At the r²SCAN level, LaRh2P2 (101) in P4/nmm, tetragonal shows a work function of 4.31 eV.
According to r²SCAN, LiMgSn2Ta3WO16 in P-421m has a volume of 11.5 Å³/atom.
According to r²SCAN, V_Se^{×} in CaMo3Se4 in P-1, triclinic (Se-rich) has a formation energy of 3.37 eV.
At the r²SCAN level, CrB-type PrNi (010) shows an adsorption energy of whole NH3 in r2SCAN of -0.66 eV.
At the r2SCAN+rVV10, against HSE06's band edges level, interstitial H in HgBe3Te4 in Pmn21 shows a defect's deepest level, from the nearer band edge of 0.74 eV, a defect's donor level, below the conduction-band bottom of 1.12 eV, a defect's acceptor level, above the valence-band top of 0.74 eV and a formation energy of interstitial H⁺ at the valence-band top of 1.42 eV.
At the G0W0@r2SCAN level, Tl2HgCdInTa3O14 in C2/c, monoclinic shows a calculated band gap by G0W0 of 2.37 eV.
According to r2SCAN+rVV10, CdAl in P63/mmc has a net magnetic moment of 0.00 μB/atom.
At the r²SCAN level, PdHf31O64 in Cmm2, orthorhombic shows a volume of 11.2 Å³/atom.